{"formula": "P21/c Hf₀.₅Zr₀.₅O₂ with 12.5% of the cations replaced by Sm, charge-balanced by O vacancies at 3.12% site concentration", "case": "zero pressure, one Hf₁₄Zr₁₄Sm₄O₆₂ SQS", "xc": "r²SCAN+rVV10", "mean Bader charge of Sm [e]": 2.20, "mean Bader charge of Hf [e]": 2.71, "mean Bader charge of Zr [e]": 2.67, "mean Bader charge of O [e]": -1.36}
{"formula": "HfO₂:Sm (Pca2₁, 18.8% cation-site substitution, 4.69% of O sites vacant for charge balance)", "case": "zero pressure, one Hf₂₆Sm₆O₆₁ SQS", "xc": "r²SCAN+rVV10", "remark": "the polar phase is strongly distorted", "mean Bader charge of Sm [e]": 2.21, "mean Bader charge of Hf [e]": 2.72, "mean Bader charge of O [e]": -1.38}